Calculated properties

According to DFT-r2SCAN, tetragonal LiBS2O8 (P-4, No. 81) has a heat of formation of -1.75 eV atom⁻¹.
At the r2SCAN+U level, maricite sodium iron phosphate shows a heat of formation of -2.31 eV atom⁻¹.
According to DFT-r2SCAN, rhombohedral CaZrN2 (R-3m, No. 166) (non-spin-polarized) has a heat of formation of -1.77 eV atom⁻¹.
According to DFT-r2SCAN, orthorhombic Fe8Rh3Al (Pmmm, No. 47) has a heat of formation of -0.29 eV atom⁻¹.
According to r2SCAN+rVV10, monoclinic KBi (P21/c, No. 14) has a heat of formation of -0.48 eV atom⁻¹.
According to DFT-r2SCAN, Ni2Ga (P63/mmc) has a heat of formation of -0.30 eV atom⁻¹.
According to r2SCAN+rVV10, Li4Ag2In (C2/m) has a heat of formation of -0.19 eV atom⁻¹.
At the DFT-r2SCAN level, tetragonal Ta3Re2C3 (I4/mmm, No. 139) shows a heat of formation of -0.57 eV atom⁻¹.
At the r2SCAN+U level, Ba3Fe2O6 (I4/mmm) shows a heat of formation of -2.46 eV atom⁻¹.
At the r2SCAN+rVV10 level, KCuF4 (P4/mbm) shows a heat of formation of -2.23 eV atom⁻¹.
According to DFT-r2SCAN, monoclinic LaSbO3 (P21/c, No. 14) has a heat of formation of -2.55 eV atom⁻¹.
According to DFT-r2SCAN, NaCrSi2O6 (C2/c) has a heat of formation of -2.77 eV atom⁻¹.
At the DFT-PBE level, tetragonal potassium hexafluoroniobate (P42/mcm, No. 132) shows a heat of formation of -3.18 eV atom⁻¹.
At the r2SCAN+rVV10 level, tetragonal K2CuP2O7 (P-421m, No. 113) shows a heat of formation of -2.23 eV atom⁻¹.
At the DFT-PBEsol level, tetragonal NdThGeP (I41md, No. 109) shows a heat of formation of -1.17 eV atom⁻¹.
At the DFT-PBE level, monoclinic Ho4OsBr4 (C2/c, No. 15) shows a heat of formation of -1.28 eV atom⁻¹.